First-principles data

(101) surface of α-cristobalite SiO2 with a single-silanol density of 4.9 nm⁻², surface O atom (bonded to H and Si, and to In of the adsorbate; 0.1 Å above the adsorbate-free surface's top heavy atom) beside intact adsorbed InMe2(OiPr), adsorbate coverage of 0.61 per nm²
functional: HSE06 ΔSCF on r2SCAN+rVV10 geometries
remark: its lab check passed, but had no case like this; at best metastable, as a reacted form is lower
BE(O 1s) relative to E_vac of the surface prior to adsorption (single-line experimental calibration): 539.24 eV
O 1s BE shift from the substrate signal: 1.29 eV

bare amorphous HfO2 substrate, O atom (bonded to H and C, and to Hf of the surface; donating an H bond to O) of intact adsorbed EtOH, adsorbate coverage of 0.84 per nm²
functional: PBEsol ΔSCF on r2SCAN+rVV10 geometries
remark: its lab check passed, but had no case like this; one small patch, and a learned potential made the glass; at best metastable, as a reacted form is lower
BE(O 1s) relative to E_vac of the surface prior to adsorption (single-line experimental calibration): 537.92 eV
O 1s BE shift from the substrate signal: 2.15 eV